First-principles data

1. MoHf2O6 (P-1), evaluated at temperature T = 300 K: r²SCAN+U median mean free path Λ of thermal energy carriers 74 nm, median speed of heat-carrying phonons 3.5 km/s, median relaxation time of heat-carrying phonons 19 ps
2. Os4Sr7O19 (C2/m), evaluated at temperature T = 300 K: r2SCAN median mean free path Λ of thermal energy carriers 14 nm, median speed of heat-carrying phonons 2.5 km/s, median relaxation time of heat-carrying phonons 5.0 ps
3. La2NTeF (I-4m2): r2SCAN (remark: signs depend on the cell's orientation) electrooptic constant r51 -13.2 pm/V, electrooptic constant r13 -3.10 pm/V
4. Ga2SbP (P-4m2): r²SCAN+rVV10 highest lattice vibrational frequency 349 1/cm, frequency of the uppermost LO branch as q → 0 345 1/cm, first moment of the normalized phonon density of states 193 1/cm, Debye temperature ΘD based on the mean phonon frequency ⟨ω⟩ 370 K, widest gap in the phonon density of states 55 1/cm, phonon zero-point energy EZP 35.9 meV atom⁻¹
5. K3AuO (Pm-3m): r²SCAN+rVV10 specific heat cv at 298 K 0.361 J/g·K
6. CeZrF7 (P21): r²SCAN+U and HSE06 largest longitudinal piezoelectric stress constant 0.23 C/m², highest longitudinal piezoelectric charge constant d 7.5 pC/N, max. shear d coefficient 8.5 pC/N, magnitude of the hydrostatic piezoelectric coefficient dh 4.1 pC/N, maximum longitudinal piezoelectric voltage coefficient 92.4 mV m/N, largest electromechanical coupling k_t² 1.1 %
7. Hg3Tl2S4 (C2/c), evaluated at temperature T = 300 K: r²SCAN+rVV10 phonon thermal conductivity (κph) 0.52 W m⁻¹ K⁻¹, isotope-pure lattice thermal conductivity (LTC) 0.52 W m⁻¹ K⁻¹, lattice thermal conductivity of a polycrystal with 100 nm grains 0.45 W m⁻¹ K⁻¹, lattice thermal diffusivity αL 0.33 mm²/s, isochoric heat capacity per unit volume 1.55 MJ/(m³ K), heat-capacity-weighted anharmonic linewidth-to-frequency ratio in percent 5.2
8. MoTaC (P4/nmm): r2SCAN unscreened plasma frequency 6.0 eV, rms Fermi velocity 0.54 ×10⁶ m/s, electron–phonon coupling-weighted log-average phonon energy ħω_log 19 meV, α²F(ω)/ω-weighted RMS phonon energy 32 meV, Eliashberg function moment 2∫ω α²F(ω) dω 1200 meV², energy below which phonons contribute 50% of the EPC constant λ 16 meV
9. Li2B3O4F3 (P2_12_12_1): r2SCAN (remark: signs depend on the cell's orientation) electronic term of the EO tensor element r52 -0.10 pm/V, electronic term of the EO tensor element r63 -0.10 pm/V, electronic term of the EO tensor element r41 -0.09 pm/V
10. TeSe2 (P21): r²SCAN+rVV10 and r²SCAN elastic stiffness C44 4.1 GPa, elastic stiffness C55 3.5 GPa, elastic stiffness C66 12.8 GPa, elastic stiffness C15 0.4 GPa, elastic stiffness C25 0.3 GPa, elastic stiffness C35 0.1 GPa
11. MgBa3Si2O8 (P-3), hole transport: r²SCAN with spin–orbit coupling (remark: The holes are so heavy that they may hop rather than move in bands, which the calculation assumes) Seebeck coefficient at 900 K and a carrier concentration of 1e+18 cm⁻³ 836 μV/K, Seebeck coefficient at 900 K and a carrier concentration of 1e+19 cm⁻³ 638 μV/K, Seebeck coefficient at 900 K and a carrier concentration of 1e+20 cm⁻³ 440 μV/K, Seebeck coefficient at 900 K and a carrier concentration of 1e+21 cm⁻³ 244 μV/K
12. Aurivillius-phase W2Bi2O9 (Pbcn), evaluated at temperature T = 300 K: r2SCAN median group velocity of heat-carrying phonons along the direction of lowest thermal conductivity 2.0 km/s, median phonon lifetime (heat-carrying modes, minimum-κ direction) 9.6 ps
13. Tl2Sr(SeO4)2 (R-3m): r2SCAN calculated band gap 4.24 eV
14. Sm3NaGeS7 (P6_3): r2SCAN (remark: signs depend on the cell's orientation) electronic term of the EO tensor element r13 -0.28 pm/V, electronic term of the EO tensor element r33 0.01 pm/V, electronic term of the EO tensor element r41 0.00 pm/V, electronic term of the EO tensor element r51 -0.27 pm/V
15. PtBa3O4 (I4/mmm): r2SCAN heat of formation -2.29 eV atom⁻¹
16. TaGaO4 (Cmmm), hole transport: HSE06 with spin–orbit coupling Seebeck coefficient at 900 K and a carrier concentration of 1e+18 cm⁻³ 724 μV/K, Seebeck coefficient at 900 K and a carrier concentration of 1e+19 cm⁻³ 526 μV/K, Seebeck coefficient at 900 K and a carrier concentration of 1e+20 cm⁻³ 332 μV/K, Seebeck coefficient at 900 K and a carrier concentration of 1e+21 cm⁻³ 165 μV/K